First-principles data

- diamond (carbon), Nb substitutional, charge 0, spin 1/2, about D2d symmetry, nucleus: Nb with 12 C at 1.89 to 2.59 Å, part of the defect and with the most spin: HSE06 (remark: transition-metal guests' couplings missed their lab check; much of the isotropic part may be the PAW potential's error; the PAW potential put a test molecule's isotropic part far off; the orbital term is left out, and may be large) ⁹³Nb Fermi contact hyperfine coupling a_iso -102 MHz
- monoclinic zirconium oxide (P2_1/c), Ge-Nb pair (Ge_Zr–Nb_Zr), charge -2, spin 1/2, about C1 symmetry, nucleus: Nb with 7 O at 2.00 to 2.28 Å, part of the defect and with the most spin: DD-PBE0 on HSE06 geometries (remark: transition-metal guests' couplings missed their lab check; much of the isotropic part may be the PAW potential's error; the PAW potential put a test molecule's isotropic part far off; the orbital term is left out, and may be large) ⁹³Nb Fermi contact hyperfine coupling a_iso -240 MHz